First-principles data

With DFT (PBEsol), we obtain for N$_\text{C}$ (next to 1 Hf and 3 Mo) in Hf$_2$MoSiC$_4$ [P3m1, No. 156] (1 in every 16 substituted) a lattice constant a of 3.320 Å, a lattice constant c of 11.22 Å, a mean distance from the doped site to its 4 nearest neighbours of 2.048 Å and a change in volume per atom of -0.361 %.